## hexagonal GeSb<sub>4</sub>Te<sub>7</sub> (P-3m1), Ge-site Pt (PtGe), 1 out of 4
MACE-MPA-0 (machine-learned potential) results
remark: doubtful: it includes the strain energy of another functional's geometry
energy of substitution: 0.0 eV

## AlCr<sub>3</sub>Mn<sub>2</sub>Se<sub>8</sub> (R-3m), Se-site S (SSe) (next to 3 Cr and 1 Mn), 1 out of 16
vdW-DF-cx results
calculated largest gap near E<sub>F</sub>: 0.384 eV
calculated electronic gap between occupied and empty levels: 0.384 eV

## Pt5Cu2Ga (Pbam), Ag substituting for Cu, 1 in 8
r²SCAN+rVV10+SOC results
remark: doubtful: it includes the strain energy of another functional's geometry
energy of substitution: 0.7 eV

## WTi2SnS8 (C2/m), neutral Ti vacancy, 36-atom cell
hybrid DFT (HSE06) results
average DOS within approximately ±0.4 eV of the Fermi level: 0.201 states/eV per atom

## Zn<sub>4</sub>ScCa (F-43m), Sc-site Lu (LuSc), 1 out of 4
DFT-PBEsol results
average DOS within approximately ±0.4 eV of the Fermi level: 0.533 states/eV per atom

## ordered W<sub>0.75</sub>Mo<sub>0.25</sub> (P4/nmm), (100) slab, slab thickness = 4.7 Å
DFT (r2SCAN) results
average DOS within approximately ±0.2 eV of the Fermi level: 1.254 states/eV per atom

## Zn<sub>3</sub>Ni<sub>4</sub>Mn<sub>2</sub> (C2/m), (001) slab, slab thickness = 14.7 Å
HISS results
remark: doubtful
workfunction: 4.0 eV

## Bi<sub>2</sub>NiF<sub>8</sub>, neutral F vacancy (VF) (next to 1 Ni) in a sheet, supercell size: 33 atoms
hybrid DFT (HSE06) results
remark: doubtful
EA: 3.8 eV